1. In4S5 (R-3m): r2SCAN bulk modulus K 35 GPa
2. MnIrO4 (Cmmm), double counting: following, bands: r2scan, kelvin: 600: r2SCAN+DMFT at 600 K, paramagnetic, with an assumed rate for phonons (remark: with mostly assumed scattering) DMFT resistivity at 600 K 205 micro-ohm cm, DFT+DMFT thermopower S(600 K) -4 uV/K
3. GaLiO3Zn (C222): HSE06 theoretical smallest direct band-gap energy E_g,dir 3.87 eV, density 4.74 g/cm³, E_hull (compound itself excluded from the hull) 22 meV per atom
4. LiNaS3ScSeY (R3m): HSE06 theoretical smallest direct band-gap energy E_g,dir 3.29 eV
5. MgNiO2 (R-3m), temperature: 300: r2SCAN+U (remark: without scattering by spins) phonon thermal conductivity κ_ph in the direction where it is highest, from the Boltzmann equation with r2SCAN+U at room temperature 27.38 W/m·K, average κ_L at room temperature without isotope scattering (r2SCAN+U, phonon BTE) 27.38 W/m·K, a-axis lattice thermal conductivity κ_lat at room temperature (r2SCAN+U, phonon BTE) 27.38 W/m·K, b-axis κ_L at room temperature from the phonon BTE with r2SCAN+U 27.38 W/m·K, κ_ph ∥ c (300 K, BTE, r2SCAN with Hubbard U) 22.67 W/m·K
6. KCoO2 (P4/nmm), temperature: 300: r2SCAN+U+rVV10 (remark: without scattering by spins) phonon thermal conductivity κ_ph in the direction where it is highest, from the Boltzmann equation with r2SCAN+U at room temperature 11.08 W/m·K, average κ_L at room temperature without isotope scattering (r2SCAN+U, phonon BTE) 9.40 W/m·K, a-axis lattice thermal conductivity κ_lat at room temperature (r2SCAN+U, phonon BTE) 11.08 W/m·K, b-axis κ_L at room temperature from the phonon BTE with r2SCAN+U 11.08 W/m·K, κ_ph ∥ c (300 K, BTE, r2SCAN with Hubbard U) 5.85 W/m·K
7. GaO6SbSr2 (R-3): HSE06 atomic volume 12 Å3/atom
8. As2Ge3Te6 (C2/m): rev-vdW-DF2 ΔH_f -0.1 eV/atom
9. L12 AlFe3 (Pm-3m): r2SCAN magnetization M 1.8 μB per atom; vs expt.: AlFe3 (Fm-3m): saturation moment per atom = 1.3 μB
10. Co17P8 (Fm-3m), (111) surface plane: r2SCAN γ_surf 1.8 J m⁻²
11. AgScTe2 (R3m), temperature: 900, bands: hse06, carriers: electrons, doping: 19: phonons at Γ and the response to a field (r2SCAN) ε_static as supplied to AMSET 18.0, effective energy of the polar optical phonons 26 meV
12. Nd6WO12 (R-3), temperature: 300: r2SCAN c-axis lattice thermal conductivity at room temperature from the Boltzmann transport equation with r2SCAN 4.51 W/m·K
13. β1-NiZn (P4/mmm): PBEsol direction-averaged CLTE (PBEsol, full QHA, T = 300 K) 14.2 ppm/K, fraction of the positive expansion contribution compensated by NTE modes (mode Grüneisen parameter γ_i < 0) at room temperature, calculated with PBEsol 0.00 %
14. CdGa2Li2O5 (C222): HSE06 ΔH_f -1.9 eV/atom
15. Ti3NbN4 (P63/mmc), spin-orbit: if heavy: isotropic Eliashberg theory in r2SCAN superconducting critical temperature T_c from the isotropic Eliashberg equations 17.0 K
16. Rb2NaSbSe2S2 (Fmm2): r2SCAN r2SCAN-calculated ε_inf 4.16